Calculated properties

When the IrOF + F⁻ channel of DEA to gaseous IrOF$_2$ is calculated with B2GP-PLYP-D3(BJ)//ωB97X-D3(BJ) (remark: not checked against measurements), the 0 K thermochemical threshold energy is -0.27 eV.

When an isolated pair of neutral Ca and Cd atoms (lowest electronic state found, relative to the separate atoms) is calculated with scalar-relativistic PBE0 (remark: not checked against measurements), the interatomic potential at 3.25 Å is -0.016 eV.

When dissociative electron ionisation of an isolated RhCl(PF$_3$) molecule into RhCl⁺, neutral PF$_3$ and 2 outgoing electrons is calculated with ωB97M-V//ωB97X-D3(BJ) (remark: not checked against measurements; a ground state's spin is unsure), the 0 K thermochemical threshold energy is 10.66 eV.

When pseudomorphic osmium on TiN(111) with a complete oxygen monolayer in the next nitrogen sites (3-monolayer film) is calculated with r²SCAN+rVV10 (remark: an idealized termination), the E$_{vac}$ − E$_F$ is 4.97 eV, the shortest distance between the first layer and substrate O atoms is 2.07 angstrom, the average Bader charge of the first-layer atoms is 0.20 e, the abs(μ$_{spin}$) per atom (Hirshfeld, top layer) is 0.00 μ_B and the E$_d$ − E$_F$ of the surface layer is -1.50 eV.

We ran rev-vdW-DF2 on the surface step SiIOC(CH$_3$)(CHC(CH$_3$)(O))* → acac* + SiI* on the Ni/Si-terminated NiSi(111) surface (acac: acetylacetonate) (remark: not checked against measurements) and found that its energy of reaction with all species adsorbed separately is -0.64 eV.

We ran optB88-vdW//rev-vdW-DF2 on CH$_2$CNHCH$_2$* → CH$_2$CNHCH* + H* on Ru(0001) (remark: the same calculation in rev-vdW-DF2 missed its lab check) and found that its E$_{TS}$ − E$_{IS}$, with the adsorbed reactant as initial state is 0.61 eV.

We ran scalar-relativistic LDA on a free pair of neutral zirconium and lutetium atoms (lowest-energy state found, with respect to the isolated atoms) (remark: not checked against measurements) and found that its interatomic potential at 0.8 Å is 567.1 eV, its interatomic potential at 0.9 Å is 343.1 eV, its interatomic potential at 1 Å is 209.8 eV, its interatomic potential at 1.1 Å is 130.1 eV, its interatomic potential at 1.2 Å is 81.67 eV and its interatomic potential at 1.3 Å is 51.31 eV.

When Ca-alloyed SrZrO$_3$ perovskite with 4 Ca on the Sr sublattice per 8 formula units (single SQS cell, stress σ = 0, SG Pm, pseudocubic setting with a ≤ b ≤ c) is calculated with DFT (PBEsol) (remark: the same calculation in PBEsol on the r2SCAN+rVV10 structure missed its lab check), the clamped-ion permittivity ε$_∞$,a is 4.64, the high-frequency dielectric constant along b is 4.68 and the ε^∞_cc is 4.72.

We ran HSE06 hybrid DFT on a Sn-for-Si substitution (Sn$_{\mathrm{Si}}$) in α-quartz silicon dioxide (charge -1, spin 1/2, about C1 symmetry, nucleus: O with 1 Si at 1.59 Å and 1 Sn at 2.03 Å, 2.03 Å from the atom with the most spin) (remark: a lower, rearranged state exists) and found that its isotropic hyperfine interaction with the oxygen-17 nucleus is -123 MHz, its b(¹⁷O) in A∥ = a + 2b is -28.6 MHz, its ¹⁷O NQCC is 3.59 MHz, its quadrupolar asymmetry parameter η$_Q$ is 0.82, its N↑ − N↓ in the atom's Voronoi cell is 0.177 electrons and its s contribution to the site's PAW-sphere spin magnetisation is 0.015 electrons.

We ran ωB97M-V/SMD//B3LYP-D4 on the aqueous cleavage of the Si-O bond of Si(OH)-O at a corner of the cube Si8O12, whose other corners bear H (a cluster model of SiO2) by water (associative pathway in pure water, 3 extra explicit H2O) (remark: this method missed its lab check) and found that its gas-phase electronic contribution to ΔG‡ at 25 °C is 69.2 kJ mol⁻¹, its implicit solvation term in ΔG‡ (25 °C) is -23.5 kJ mol⁻¹, its zero-point correction to the Gibbs free energy barrier at 25 °C is 1.4 kJ mol⁻¹, its thermal enthalpy contribution to ΔG‡ at 25 °C is -3.3 kJ mol⁻¹ and its entropic component of the activation free energy (−TΔS, 25 °C) is 54.1 kJ mol⁻¹.

We ran r²SCAN-D4//PBE0-D3(BJ) on the gas-phase reaction LaCl3(NCMe) → LaCl3 + MeCN (NCMe: acetonitrile) (remark: not checked against measurements) and found that its bond dissociation energy at 298 K (as an enthalpy) is 101.5 kJ mol⁻¹.

When the gas-phase dissociative electron attachment e⁻ + Si(nPr)Cl → Si(nPr) + Cl⁻ is calculated with B2GP-PLYP-D3(BJ)//ωB97X-D3(BJ) (remark: not checked against measurements), the 0 K thermochemical threshold energy is 0.96 eV.

We ran PBE0-D3(BJ) on the gas-phase reaction Ca(NEt2)2 → Ca(NHEt)(NEt2) + C2H4 (remark: not checked against measurements) and found that its enthalpy of reaction at 298 K is 99.7 kJ mol⁻¹ and its ΔrS(298 K, 1 bar) is 170 J/(mol K).

We ran r²SCAN+rVV10//rev-vdW-DF2 on the reaction Rh(acac)(CO)2* → Rh(CO)2* + acac* on Rh(111) precovered with 10.2 O per nm² (1.57 nm² cell, acac: acetylacetonate) (remark: the same calculation in rev-vdW-DF2 missed its lab check on clean surfaces' barriers; a lower path may have been missed; the slab's lower magnetic state isn't used) and found that its E$_{TS}$ − E$_{IS}$, with the adsorbed reactant as initial state is 0.25 eV.

We ran r²SCAN-D4/SMD//B3LYP-D4 on the aqueous cleavage of the Si-O bond of Si(OH)2F-OSi(OH)3 (a cluster model of SiO2) by H2O2 (keeping its O-O bond) (3 further explicit waters, etchant at 1 mol/L, associative path) (remark: this method missed its lab check) and found that its complexation free energy at 25 °C (reactant complex minus separated reactants) is 2.7 kJ mol⁻¹, its ΔG$_{TS1}$ referenced to the separate reactants (Si–O bond making and H transfer, T = 25 °C) is 32.2 kJ mol⁻¹, its ΔG of the first intermediate (adduct) vs. separated reactants at 25 °C is 32.9 kJ mol⁻¹, its G$_{rel}$ of the 2nd TS (H transfer, 25 °C, reference: reactants at infinite separation) is 57.1 kJ mol⁻¹, its Gibbs free energy of the second intermediate (adduct) relative to the separated reactants at 25 °C is 61.0 kJ mol⁻¹ and its TS3 free energy vs. free reactants (Si-O bond rupture, 25 °C) is 69.8 kJ mol⁻¹.

When an O atom (in C10H14IrO4; bonded to C and Ir; one of 4 alike) of the adsorbed product of the step Si-H* + Ir(acac)3 → Si-Ir(acac)2* + Hacac on H-terminated Si(100)-(2×1) (one H per dimer atom) (adsorbate coverage of 0.85 per nm²) is calculated with r²SCAN ΔSCF on r²SCAN+rVV10 geometries (remark: its lab check passed, but had no case like this; the product may have lower forms; less sure, as electrons probably drifted into a level that the hole pulls down), the O 1s XPS binding energy referred to the vacuum level of the surface before adsorption and calibrated to a single measured peak is 536.86 eV.

We ran PBEsol on HSE06 geometries on Ga on Sn's site in rutile SnO2 (P42/mnm) (charge 0, spin 1/2, about C2v symmetry, nucleus: Sn with 6 O at 2.05 to 2.09 Å, 4.75 Å from the atom with the most spin) (remark: the isotropic part lacks core polarization) and found that its a$_{iso}$(¹¹⁹Sn) is 26.1 MHz and its axial component b of the tin-119 hyperfine tensor (A∥ = A$_{iso}$ + 2b) is 0.42 MHz.

We ran rev-vdW-DF2 on an adsorbed C atom on the Mo(110) surface (C coverage 1.8 atoms/nm², lowest-energy site) (remark: this method missed its lab check on pure metals) and found that its E$_{ad}$ for CH$_4$(g) → C(ad) + 2 H$_2$(g) (E$_{ad}$ < 0 exothermic) is 1.07 eV.

When S occupying Al sites at the coincidence-lattice interface of NiAl(110) against Ta-terminated TaN(0001) (WC structure) (substituting on the most compressed Al site, one solute atom per 1.51 nm², matched at 13:20 surface cells, rotated by 16.1°, TaN strained by 1.5% and -0.6%) is calculated with r2SCAN meta-GGA (remark: not checked against measurements; an idealized interface, with no sites tried inside the TaN), the segregation energy relative to a substitutional site in bulk NiAl (negative = favorable segregation) is -2.09 eV.

We ran B3LYP-D4/C-PCM on the second transition state in the aqueous cleavage of the Si-O bond of SiH(OH)2-OSiH3 (a cluster model of hydrogen silsesquioxane) by OH⁻ (3 further explicit waters, etchant at 1 mol/L, associative path; at this point: Si-O breaks) and found that its Si(central)–O(leaving) bond length is 2.274 angstrom and its unsigned wavenumber of the imaginary mode is 155 cm⁻¹.

We ran r²SCAN+rVV10 on the reaction SiHCl(g) + H* → SiH2Cl* (insertion in a surface bond) at a surface Si atom on hydrogen-covered 4H-SiC(0001) (lateral cell area of 0.98 nm²) and found that its TS distance between the two Si atoms that become bonded is 2.74 angstrom, its d(Si–H) at the TS (bond formed) is 1.72 angstrom, its TS bond length of the Si–H bond that is cleaved is 1.60 angstrom and its ν$_i$(TS), lower bound is 133 cm⁻¹.

We ran ωB97M-V//ωB97X-D3(BJ) on gaseous B(PH3) (name: (phosphine)boron) (remark: a ground state's spin is unsure) and found that its electronic energy of the quartet relative to the doublet is 0.43 eV.

We ran B2GP-PLYP-D3(BJ)//ωB97X-D3(BJ) on the gas-phase dissociative ionization e⁻ + TiOBr2 → TiOBr⁺ + Br + 2 e⁻ (remark: not checked against measurements) and found that its 0 K thermochemical threshold energy is 11.81 eV.

We ran r2SCAN meta-GGA on an atom of chlorine in place of silicon at the coincidence boundary between (0001)-oriented ruthenium and the Si-terminated (111) face of CoSi$_2$ (ground-state site, 1 solute atom / 0.86 nm², 7:13 surface-cell match, in-plane rotation 5.2°, strain in Ru 2% and 2%) (remark: an idealized interface, with no sites tried inside the Ru) and found that its smallest Cl-Co spacing around the Cl solute is 2.19 angstrom, its smallest Cl-Ru spacing around the Cl solute is 2.24 angstrom, its smallest Cl-Si spacing around the Cl solute is 2.71 angstrom, its net atomic charge of the Cl solute (Bader) is -0.59 e and its volume of the Voronoi polyhedron around the Cl solute is 13.9 Å3.

When the surface reaction SiH$_3$F* → SiH$_2$F* + H* on the Ni-terminated δ-Ni$_2$Si(100) surface (axes b < a < c) is calculated with r²SCAN+rVV10//rev-vdW-DF2 (remark: not checked against measurements), the energy of reaction with all species adsorbed separately is -0.48 eV.

We ran ωB97M-V/C-PCM//B3LYP-D4 on the oxidation of the Ge–Si bond in Ge(SiH$_3$)(OH)$_2$-SiH$_3$ (a cluster model of SiGe) by aqueous H$_2$O$_2$ in the presence of HF (+3 explicit H2O, [preassociated etchant] = 1 M, stepwise oxidation) (remark: this method missed its lab check; no saddle was found, so a constrained structure stands in for it) and found that its Gibbs free energy of TS4 (Si–O bond formation) relative to the separated reactants at 25 °C is 14.1 kJ mol⁻¹.

We ran DFT (PBEsol) on In on W's site next to a vacancy of W in W (Im-3m) (in the lowest form on its migration path) (remark: this method missed its lab check) and found that its lowest principal value of the force dipole tensor (positive when it dilates the crystal) is -10.1 eV, its second-largest principal component of the elastic dipole tensor (positive if the defect expands the lattice) is -2.0 eV and its elastic dipole tensor, max. principal value (> 0 for expansion) is -2.0 eV.

We ran r2SCAN meta-GGA on an Os-for-Ga substitution (Os$_{\mathrm{Ga}}$) in InGaZnO$_4$ (IGZO) (P2/m, No. 10) (ordered-cation model, N↑ − N↓ equivalent to 2 μB at q = +3 and 1 μB at q = +2) (remark: such values missed their lab check) and found that its reorganization energy in charge state +3, from the optimized geometry of charge state +2 is 0.82 eV, its S$_{HR}$ in charge state +3, from the geometry of charge state +2 is 24, its accepting-mode phonon energy ħΩ for charge state +3, along the +3/+2 configuration coordinate is 28 meV, its reorganization energy in charge state +2, from the optimized geometry of charge state +3 is 0.84 eV, its S$_{HR}$ in charge state +2, from the geometry of charge state +3 is 24 and its accepting-mode phonon energy ħΩ for charge state +2, along the +3/+2 configuration coordinate is 29 meV.

We ran r²SCAN+rVV10 on an O dangling bond (backed by three Hf) with added H near the interface of amorphous HfO2 on monolayer MoS2 (2.0 Å into the a-HfO$_2$ from interface 1) (remark: one site in one model; a lower structure may be missing; not checked against measurements) and found that its passivation reaction energy (negative if exothermic) exchanging atoms with H2 molecules (Fermi level at mid-gap of monolayer MoS2) is -1.39 eV.

When Ge on Zr's site in monoclinic ZrO2 (P21/c) (net spin 1 μB at charge +1 and 0 μB at charge 0) is calculated with r2SCAN meta-GGA (remark: the host also self-traps holes; from an extrapolated curve; such barriers missed their lab check, and real ones can be far lower), the height of the crossing point above the initial-state minimum in the configuration coordinate diagram, hole capture at q = 0 is 0.15 eV and the Marcus-theory energy barrier to hole capture, initial charge 0 is 0.17 eV.

We ran HSE06 hybrid DFT on a Ba-for-Ga substitution (Ba$_{\mathrm{Ga}}$) in CuAu-I GaAlAs$_2$ (alloy with an ordered atomic arrangement) (remark: not checked against measurements) and found that its zero-phonon line energy E$_{ZPL}$ for capture of an electron by the defect with charge 0 is 1.18 eV, its relaxation energy for electron capture in charge state 0 is 0.26 eV, its mean energy of the phonons coupled to electron capture by a center of charge 0 is 22 meV, its classical barrier for electron capture by multiphonon emission at a center of charge 0 is 0.84 eV, its emission peak energy for radiative electron capture in charge state 0 is 0.93 eV and its emission FWHM at 300 K for electron capture in charge state 0 is 0.28 eV.

We ran r2SCAN meta-GGA on polar orthorhombic HfO$_2$ (space group 29) with cation-site Er at 6.25% and compensating O vacancies on 1.56% of the O sublattice (fully relaxed, one Hf$_{30}$Er$_2$O$_{63}$ special quasirandom structure (SQS), single-domain, x_1 along the long axis and x_3 along P, with P referenced to fluorite) (remark: not checked against measurements) and found that its stiffness tensor element c$_{44}$ is 90 GPa, its stiffness tensor element c$_{55}$ is 81 GPa and its stiffness tensor element c$_{66}$ is 121 GPa.